Computed values

According to SCAN, elemental iron [#139] (under biaxial strain of -1% in the (001) plane) has an average DOS within approximately ±0.4 eV of the Fermi level of 0.985 states/eV per atom and a maximum spin magnetic moment on a single atom of 2.155 μ_B. Experiment gives unstrained Fe (fcc, Fm-3m) an ordered moment of 0.7 μB (for Fe, metastable fcc phase).
At the DFT (PBE) level, Ti2Nb2CoRu3 [Fmmm] (remark: doubtful) shows a calculated Eg of 0.00 eV.
According to optB88-vdW, hexagonal GeSb4Te7 [P-3m1] has a calculated Eg of 0.19 eV. When GeSb4Te7 (amorphous) is measured, the optical gap is 0.5 eV (film, optical transmission).
At the GFN1-xTB (tight binding) level, Ge5 Si4 Sn1 [#8] shows a direction-averaged hole mass mh (harmonic mean) of 0.164 mₑ, a GH of 35.65 GPa, a VRH-averaged elastic modulus E of 92.28 GPa, a ν_VRH of 0.294 and a calculated Vickers hardness (empirical relation) of 5.383 GPa.
According to DFT (PBE), the Mn-Fe-Co compound MnFeCo6 [#225] has a lattice parameter along the a axis of 7.080 Å and an average of the 12 shortest interatomic distances from the Co site of 2.503 Å.
According to DFT-LDA, zirconium lead germanide (ZrPb4Ge5) [#82] (remark: doubtful: the gap is so narrow that the bands may be inverted) has a conduction-band effective mass of 0.45 mₑ.
At the PBE+D3 level, silver bismuth oxide (AgBiO2) [#26] (under biaxial strain of +2% in the (001) plane) shows an average volume per atom of 16.3 A^3/atom.
At the DFT (PBE) level, iron nickel boride (FeNiB2) [#119] (under biaxial strain of +2.4% in the (100) plane) shows a net magnetization of 0.31 μ_B/atom.
According to DFT (PBEsol), Ge1 N8 Si5 [#9] has a conduction-band effective mass of 0.51 mₑ.
According to DFT-LDA, magnesium zinc selenide (MgZnSe2) [#160] has an elastic modulus C13 of 39.38 GPa, an elastic modulus C33 of 104.3 GPa and an elastic modulus C44 of 16.61 GPa.
At the PBE0@PBE level, As1 F1 Li1 N1 [#160] shows a calculated minimum direct band gap of 4.239 eV.
At the DFT (r2SCAN) level, CsAgF3 perovskite [#140] (under biaxial strain of +4.5% in the (001) plane) shows an average DOS within approximately ±0.2 eV of the Fermi level of 0.201 states/eV per atom, an energy relative to the unstrained structure of 8.880 meV per atom and an average in-plane normal stress (+ tensile, − compressive) of 1.899 GPa.